Simulation summary

Al₂CTe(112̄0) surface [R3m], slab thickness = 9.1 Å by DFT (PBEsol) => ionization potential 4.45 eV
InGaSe₂, free-standing 2D crystal by DFT (PBEsol) (remark: doubtful) => hole mass (harmonic mean over directions) 2.953 m_e
zinc-blende GaP [F-43m] by hybrid DFT (HSE06) => calculated widest gap near the Fermi level 2.284 eV, calculated gap between filled and empty levels 2.284 eV [experiment: band gap 2.24 eV (sphalerite, 298 K)]
Ta₂TiVC₄ [C2/m] by PET-OMAD-S (machine-learned potential) => volume 10.1 Å³ per atom
In₄Ga₃As₄Sb₃ [P1], neutral antimony vacancy (next to 4 In), vs. pure elements, 28 atoms/cell by DFT (PBEsol) => defect formation energy 1.82 eV
SnSSe [Cm] by vdW-DF (remark: doubtful) => mean electron mass 0.33 electron masses
SrAlGa₃ [I4̄m2] by PET-OMat-S (machine-learned potential) => energy of formation -0.39 eV per atom
AuSbTe₂ [R3m] by PET-MAD-S 1.6 (machine-learned potential) => lowest optical phonon at the zone centre (negative if imaginary) 60.13 cm⁻¹
CdZn₅STe₅ [P3m1] by hybrid DFT (HSE06) => calculated widest gap near the Fermi level 1.109 eV, calculated gap between filled and empty levels 1.109 eV
MnFe₂Co [P4mm] by MACE-MPA-0 (machine-learned potential) => energy of formation 0.01 eV per atom
Ti₂SiGe₃(100) surface [C2], slab thickness = 8.7 Å by DFT (r2SCAN) (remark: doubtful: it includes the strain energy of another functional's geometry) => surface energy 1.46 J/m²
TaW2Mo2N5 [P3m1], neutral Mo vacancy (site 2 of 2), 40-atom cell, from the pure elements by PET-OMat-S (machine-learned potential) => defect formation energy -0.60 eV
GeSi₅N₈ [Pm], oxygen dopant on a nitrogen site (site 3 of 8), 1/16 substitution by MACE-MPA-0 (machine-learned potential) => substitution energy -1.81 eV
Na₂NiTiO₄ [P2/m] by DFT (PBE) => largest spin moment on one atom 1.519 μB
LiFeP [P4/nmm], neutral lithium vacancy, 24 atoms per supercell by DFT (r2SCAN) => density of states within about 0.4 eV of the Fermi level 0.664 states/eV per atom
buetschliite (K₂CaC₂O₆), strontium dopant on a potassium site, 12.5% Sr substitution by DFT (r2SCAN) => calculated widest gap near the Fermi level 4.741 eV, calculated gap between filled and empty levels 0.000 eV